compound  method  remark  nearest Ga neighbor distance at the minimum-energy binding site [angstrom]  height above the topmost atom of the clean surface at the most stable adsorption site [angstrom]  Bader charge at the lowest-energy site [e]  adatom spin moment magnitude (Hirshfeld) at the preferred adsorption site [Bohr magnetons]
Ti adatom on bare GaAs(110)  r2SCAN+rVV10  the adatom is metastable, as it's lower once it enters or rearranges the surface; it lies within the top layers, so is no ordinary adatom; functionals disagree on its spin  2.56  -0.25  1.25  1.42